Simulation summary

r2SCAN gives an O atom (bonded to 1 In and 2 Ga; 3.35 Å from the defect) at interstitial H (charge +1; as a hydroxyl; nearest metals Ga at 2.4 Å, In at 2.8 Å, Ga at 2.8 Å, In at 3.0 Å and Ga at 3.1 Å) in amorphous ternary oxide containing indium and gallium in a mole ratio of 1 to 2 (remark: not checked against measurements; a learned potential made the glass; without the cell's charged background, about 0.2 eV higher per unit of positive charge; with the core hole its sign may differ) an O 1s binding energy shift in the initial-state approximation, relative to the O mean in the pristine film of 0.21 eV and an initial-state contribution to the O 1s binding energy shift, referenced to the same atom with no defect present of 0.02 eV. r²SCAN+rVV10//rev-vdW-DF2 predicts that CH3CH2C(O)CHCCCH* → CH2CH2C(O)CHCCCH* + H* on Ir(100) (remark: not checked against measurements) has a ΔE_rxn (species adsorbed separately) of -0.54 eV. PBE0-D3(BJ)//ωB97X-D3(BJ) (ωB97X-V for some structures) predicts that an intermediate species in the vapor-phase ligand exchange of MoHCl4 with BH3 producing MoH2Cl3 and BH2Cl (doublet, with both the old and the new bonds, off the path) (remark: not checked against measurements) has an enthalpy at 298 K with respect to the infinitely separated reactants of -99.9 kJ/mol. r²SCAN+rVV10 predicts that one H2 molecule in amorphous-phase Na2Si2O5 (at one cell's bottleneck, in a ring of 2 Na, 3 Si and 5 O atoms, centred 2 Å from the nearest atom of the undisturbed glass, closest contact H to O 2.15 Å, at the transition state) (remark: a learned potential made the glass; a lower path may be missing) has a highest harmonic frequency from the guest-only partial Hessian of 4380 cm^-1, a rigid-host harmonic frequency ω of guest mode 2 (in descending order of frequency) of 820 cm^-1, a harmonic vibrational frequency of the guest's 3rd highest mode with the glass atoms frozen of 750 cm^-1, a 4th highest harmonic frequency of the guest (host atoms fixed) of 690 cm^-1 and a 5th highest harmonic frequency of the guest (host atoms fixed) of 480 cm^-1.